1. KSi2Se4 (space group C2/m, no. 12): r2SCAN+rVV10 net moment 0.00 μB/atom
2. MgLa2O2Se2 (102) (space group P42/nmc, no. 137): r2SCAN+rVV10 surface energy 1.01 J/m2
3. GaB3As4 (space group I-42m, no. 121): r2SCAN+rVV10 shear modulus 100 GPa, Young's modulus 235 GPa
4. TlBiS2 (thallium bismuth disulfide) (space group R-3m, no. 166), (0001) face: DFT-r2SCAN surface energy 0.19 J/m2
5. As4S3 (tetraarsenic trisulfide) (space group Pnma, no. 62), interstitial hydrogen atom: r2SCAN+rVV10, against HSE06's band edges (remark: relaxed again to a volume 9% larger than its try's) defect's deepest level, from the nearer band edge 1.28 eV, defect's donor level, below the conduction-band bottom 1.28 eV, defect's acceptor level, above the valence-band top 1.47 eV, formation energy of interstitial H⁺ at the valence-band top 0.50 eV
6. In2La5K2Te6 (space group P-3m1, no. 164): DFT-PBEsol shear modulus 21 GPa, Young's modulus 53 GPa
7. TaHf2O2N (031) (space group Amm2, no. 38): DFT-r2SCAN surface energy 2.01 J/m2
8. Cu11Hg6ZnSn5BTe24 (space group P1): HSEsol energy of formation -0.23 eV/atom